First-principles data

Formula & Case & Functional & Remark & Lowest-energy charge state with the Fermi level at the GaN valence band edge [e] & Stable charge state for the Fermi level at the GaN conduction band minimum [e] \\
\hline
V_O near the SiO2/GaN interface on the polar faces of GaN & 5.9 Å into the amorphous SiO2 from interface 2, the N face, (000-1), of GaN against SiO2, at a site bonded to 2 Si & TASK & one site in one model; shallow levels aren't counted; includes a wider rearrangement of the stack & 2 & 0.00 \\